First-principles data

1. gas-phase reaction SnH2I2 → SnH2I + I: ωB97M-V//PBE0-D3(BJ) bond dissociation enthalpy at 298 K 247.0 kJ/mol, Gibbs energy of reaction at 298 K and 1 bar 206 kJ/mol, Gibbs energy of reaction at 500 K and 1 bar 178 kJ/mol, Gibbs energy of reaction at 700 K and 1 bar 149 kJ/mol
2. amorphous In-Ga-Zn oxide (In:Ga:Zn = 2:1:3), In atom (bonded to 7 O at 2.12 to 2.52 Å), defect-free, quenched sample 1: r2SCAN with semicore states (remark: such values missed their lab check, which had only other elements; a learned potential made the glass) quadrupole coupling C_Q of ¹¹⁵In -187 MHz
3. H-terminated Si(001)-(2×1) under +1.5% in-plane strain, reaction GeH4(g) + H* → GeH3* + H2(g) (exchange with a surface group; the molecule's Ge atom gives one of its own H atoms to the leaving group, and takes the surface's) at a surface Si atom, 2.44 nm² slab cell: r2SCAN+rVV10 zero-point correction to the activation barrier (from the adsorbed state) -0.12 eV, zero-point correction to the transition-state energy (relative to the separated reactants) -0.09 eV, zero-point correction to the adsorption energy before reaction 0.03 eV, zero-point correction to the reaction energy (from the separated reactants to the separated products) -0.11 eV
4. Cl⁺ elimination from CH2(SiCl3)2⁺ in vacuum to yield SiCl3CH2SiCl2, parent molecule: bis(trichlorosilyl)methane: ωB97M-V//ωB97X-D3(BJ) (remark: not checked against measurements) dissociation energy at 0 K 7.24 eV
5. polar o-HfO2 with 12.5% of the cations replaced by Sc and 3.12% of the O sites left vacant as compensation, (001) layer biaxially strained by -2%, one Hf28Sc4O62 quasirandom cell, no configurational averaging: r2SCAN+rVV10 effective coordination number of Sc 6.2, mean bond length of Sc 2.109 Å, effective coordination number of Hf 6.7, mean bond length of Hf 2.109 Å, effective coordination number of O 3.4, mean bond length of O 2.109 Å
6. gaseous Ge2H4, name: digermene: r2SCAN-D4//ωB97X-D3(BJ) (remark: not checked against measurements) adiabatic ionization energy 7.83 eV, vertical electron affinity 0.67 eV, adiabatic electron affinity 1.63 eV, anion vertical detachment energy 1.97 eV
7. *CH3Cl → *CH3 + *Cl on the Al/Ir-terminated IrAl(110) facet: rev-vdW-DF2 (remark: not checked against measurements) reaction energy (each species adsorbed separately) -1.03 eV
8. bare W(110), C atom (in C6H15O3Si; bonded to 2 H, O and C; C-O 1.43 Å, C-C 1.51 Å) of reacted Si(OEt)4 (split into C6H15O3Si (on W) and C2H5O (on W)), coverage 0.88 per nm²: r2SCAN+rVV10 (remark: other products may be lower) shortest bond length C-H 1.09 Å, longest bond length C-H 1.10 Å, height above the adsorbate-free surface's top heavy atom 3.9 Å
9. P63mc 4H-SiC with 6.25% B occupancy of the Si sublattice (3.0×10²¹ cm⁻³), ordered neutral h-site dopants, 4 C neighbors, undoped-host lattice (r2SCAN), site sym. 3m, w/o SOC: LAK on r2SCAN geometries (remark: not checked against measurements; another form is close in energy, and other methods may prefer it) shift of the valence band edge on doping (aligned at the host's cores) 0.327 eV, spectral weight kept by the valence band edge 86 %, share of the valence band edge on B 3.7 %, shift of the conduction band edge on doping (aligned at the host's cores) 0.237 eV, spectral weight kept by the conduction band edge 98 %, share of the conduction band edge on B 0.7 %
10. α-quartz SiO2(0001) with 9.7 F per nm², etch step (*O)2SiF2 + H2O(g) → (*O)SiF2(OH) + *OH (H2O breaking the Si-O back bond), 1.44 nm² cell: RPBE//r2SCAN+rVV10 (remark: r2SCAN+rVV10 missed its lab check on barriers; a higher saddle may lie on the way) activation barrier (from the adsorbed state) 1.32 eV, transition-state energy (relative to the separated reactants) 1.34 eV, reverse barrier 1.15 eV
11. monoclinic HfO2 in P21/c, C on O's site next to N on O's site, charge +1, at a 3-fold site of O, C1 symmetry, atom: the defect's C, with 1 N and 3 Hf as neighbours: DFT-r2SCAN on-site force constant (stiffest axis, with all other atoms held) 56.6 eV/Å², on-site force constant (middle axis, with all other atoms held) 10.2 eV/Å², on-site force constant (softest axis, with all other atoms held) 8.74 eV/Å²
12. gaseous GaMe(AsH3), name: (arsine)(methyl)gallium: ωB97M-V//ωB97X-D3(BJ) change in the cation's energy on relaxing from the neutral's geometry -0.44 eV
13. otherwise H-terminated 4H-SiC(0001) with bilayer steps, reaction SiH4(g) → SiH3* + H* (dissociative adsorption) at two neighbouring atoms of a step's edge (bare C and bare C), 2.62 nm² slab cell: r2SCAN+rVV10 zero-point correction to the adsorption energy before reaction 0.02 eV, zero-point correction to the reaction energy (from the separated reactants to the product) 0.21 eV
14. first transition state for Ga–O bond cleavage in Ga(OH)2(H2O)-OGa(OH)2(H2O) (Ga2O3 cluster model) by HCl in water, 3 further explicit waters, etchant at 1 mol/L, its parts already together, a path on which the metal first binds the new group; at this point: Ga-Cl forms: B3LYP-D4/C-PCM Ga-O distance (bond to the leaving group) 1.889 Å, magnitude of the imaginary frequency 64 cm-1, Ga-Cl distance (forming bond) 3.166 Å, angle between the forming bond and the bond to the leaving group 68 degrees
15. substitutional fluorine impurity (F_O) in amorphous In-Ga-Zn-O of composition In:Ga:Zn = 1:2:1, O site originally coordinated by two Zn (1.87, 1.91 Å) and one In (1.99 Å), Fermi level at the CBM, referenced to ½F2 and ½O2: HISS (remark: a learned potential made the glass; not checked against measurements; one site in one model; the ion has left its site, so it's more like an interstitial near a neutral vacancy; includes a lasting rearrangement of the glass) formation energy (charge -1) -0.29 eV
16. a-InGaZnO4 (low density, 5.24 g/cc), O atom (neighbours Ga at 1.87 Å (which has 4 O), Ga at 1.91 Å (5 O), In at 2.14 Å (4 O); 3.65 Å from the defect) at an O vacancy (charge 0; the missing O was bonded to 2 In and 2 Zn; nearest metals In at 2.1 Å, In at 2.1 Å, Zn at 2.5 Å, Zn at 2.6 Å and Ga at 3.7 Å): LAK ΔSCF on r2SCAN geometries (remark: not checked against measurements; a learned potential made the glass; includes a lasting rearrangement of the glass) core-level O 1s binding-energy shift (relative to its element's mean in the defect-free film) -0.52 eV
17. amorphous Al2O3 with 7.2 OH per nm², reaction C2H5S* → C2H4 + S* + H* at a full inhibitor layer of ethanethiol (bound by EtSH + OH* → C2H5S* + H2O; 4.5 per nm²), 1.11 nm² cell: r2SCAN+rVV10 (remark: this method missed its lab check on layers' densities and losses; one patch of a glass that a learned potential made; the slab has a lower form) activation barrier 2.29 eV, reaction energy (to the adsorbed products) 1.87 eV, reaction energy (to the separated products) 2.05 eV, desorption energy of the gaseous product 0.18 eV
18. dissociation step *CNH → *NH + *C on the (0001) facet of Co: harmonic transition-state theory on r2SCAN+rVV10//rev-vdW-DF2 (remark: the same calculation in rev-vdW-DF2 missed its lab check on barriers) log10 of the forward rate constant in s⁻¹ (200 °C) -2.0, log10 of the forward rate constant in s⁻¹ (300 °C) 0.4, log10 of the forward rate constant in s⁻¹ (400 °C) 2.0, log10 of the backward rate constant in s⁻¹ (300 °C, per site at unit coverages) 3.1
19. gas-phase dissociation Al(OAc)2⁺ → Al(OAc) + OAc⁺ (rearranged): ωB97M-V//ωB97X-D3(BJ) (remark: not checked against measurements) dissociation energy at 0 K 6.06 eV
20. NiAl in #221, step edge parallel to [1-10] between (110) terraces, stepped (5 5 -1) surface, terraces 14.3 Å across, non-reconstructed one-layer step, edge termination of second-lowest PBEsol formation energy with chemical potentials halfway between their limits, most undercoordinated atom Ni (7 neighbors), depleted in Al by 0.5 atoms per repeat length relative to bulk and terraces: LDA on rescaled PBEsol geometries (remark: the same calculation in r2SCAN+rVV10 missed its lab check) step formation energy per period (chemical potentials midway between the pure elements' limits) 949 meV, step formation energy per length (chemical potentials midway between the pure elements' limits) 236.6 meV/Å, step formation energy per period (Ni-rich, at pure Ni's chemical potential) 595 meV, step formation energy per period (Al-rich, at pure Al's chemical potential) 1304 meV
21. H-terminated Ge(100)-(2×1), one H per surface dimer atom, reaction Ge-H* + Ge2H6 → Ge-GeH2(GeH3)* + H2, supercell area 1.28 nm², p_gas = 10 Pa: transition-state theory on rev-vdW-DF2//r2SCAN+rVV10 (remark: this method missed its lab check on sticking probabilities; a lower path may exist) log10 of the net rate per site in s⁻¹, ignoring competing reactions (150 °C) -13.5, log10 of the net rate per site in s⁻¹, ignoring competing reactions (250 °C) -10.8, log10 of the net rate per site in s⁻¹, ignoring competing reactions (350 °C) -9.0, log10 of the net rate per site in s⁻¹, ignoring competing reactions (450 °C) -7.6
22. Mo in Im-3m, in biaxial tension in (111), equal strains in the plane, free along its normal: DFT-r2SCAN (remark: past the first instability in r2SCAN) volume change (at 6% biaxial strain) 7.2 %, volume change (at 8% biaxial strain) 10.1 %, volume change (at 10% biaxial strain) 13.0 %, volume change (at 12% biaxial strain) 16.0 %, volume change (at 14% biaxial strain) 19.1 %, volume change (at 16% biaxial strain) 22.0 %
23. Se on Zr's site in free-standing monolayer 1T-ZrSe2: DFT-HSE06 (remark: the defect holds the carrier little better than the perfect sheet does; such values missed their lab check) transition level above valence band (+2/0) -0.30 eV, transition level below conduction band (+2/0) 1.51 eV, transition level relative to the vacuum level (+2/0) -6.48 eV
24. unimolecular decomposition of ReH3(g) to ReH2(g) and H(g): r2SCAN-D4//ωB97X-D3(BJ) (remark: not checked against measurements; a ground state's spin is unsure) bond dissociation energy at 0 K 2.72 eV